Within HSE06, Mo2Al2B7C (Fmm2) (far pair) is found to have a density of states within about 0.4 eV of the Fermi level of 0.198 states/eV per atom. Within PBEsol, Sn substituting for Sb (site 2 of 3) in Ba2YPd3Sb4 (C222) (1 in 12) is found to have a density of states within about 0.4 eV of the Fermi level of 0.388 states/eV per atom. Within PBEsol, Ti4Mn2FePd (I-4m2) is found to have a density of states within about 0.4 eV of the Fermi level of 0.620 states/eV per atom and an energy of mixing from Ti4Mn3Pd and Ti4Fe3Pd in the P4/mmm structure of -22.25 meV/atom. Ga at the Sn position (site 1 of 2) in AuAg12Sn3 (Amm2) (1 in 6) was studied in PBEsol, where its density of states within about 0.4 eV of the Fermi level equals 0.291 states/eV per atom. Within r2SCAN, Sn substituting for As in VPd5As (P4/mmm) (1 in 4) is found to have a density of states within about 0.4 eV of the Fermi level of 0.494 states/eV per atom, a spin polarisation near the Fermi level of 59.15 %, a net spin moment of the cell of 8.243 μB and a largest spin moment on one atom of 2.035 μB. HfPtSe3Te (C2/m) was studied in r²SCAN+D3(BJ), where its density of states within about 0.4 eV of the Fermi level equals 0.202 states/eV per atom. Zr substituting for Ta in Cr2Ta2C3 (P-1) (1 in 10) was studied in r²SCAN+SOC, where its density of states within about 0.4 eV of the Fermi level equals 0.471 states/eV per atom. Within HSE06, a neutral Ru vacancy in Ru3Ge7 (Im-3m) (40-atom cell) is found to have a density of states within about 0.4 eV of the Fermi level of 0.247 states/eV per atom. Within HSE06+D3(BJ), Sc at the Ta position (next to 1 S and 5 Se) in TaWSSe3 (Cm) (1 in 4) is found to have a density of states within about 0.4 eV of the Fermi level of 0.140 states/eV per atom. Sr at the Mg position in MgCo2P2 (I4/mmm) (1 in 5) was studied in r2SCAN, where its density of states within about 0.4 eV of the Fermi level equals 0.387 states/eV per atom, its spin polarisation near the Fermi level equals 22.19 %, its net spin moment of the cell equals 6.05 μB and its largest spin moment on one atom equals 0.668 μB. A neutral vacant Te site in 1T-HfTe2 (27-atom cell) was studied in rev-vdW-DF2, where its density of states within about 0.4 eV of the Fermi level equals 0.422 states/eV per atom. Within optB88-vdW, TaPt3Se8 (P-3m1) is found to have a density of states within about 0.4 eV of the Fermi level of 0.255 states/eV per atom. Within SOGGA11, a neutral Nb-on-Pt antisite defect in Nb6PtGe (Pm-3) (32-atom cell) is found to have a density of states within about 0.4 eV of the Fermi level of 1.054 states/eV per atom. Within LDA, O substituting for N in La9In3N2 (P-3m1) (1 in 4) is found to have a density of states within about 0.4 eV of the Fermi level of 0.860 states/eV per atom. Within r2SCAN, a neutral vacant Ni site (site 2 of 3) in Fe2CoNi5 (Pbam) (32-atom cell) is found to have a density of states within about 0.4 eV of the Fermi level of 0.581 states/eV per atom, a spin polarisation near the Fermi level of -52.96 %, a net spin moment of the cell of 44.4 μB and a largest spin moment on one atom of 3.181 μB. Within r²SCAN+rVV10, Cd4FeOSe4 (I-4) is found to have a density of states within about 0.4 eV of the Fermi level of 0.133 states/eV per atom, a spin polarisation near the Fermi level of -94.88 % and a largest spin moment on one atom of 3.439 μB.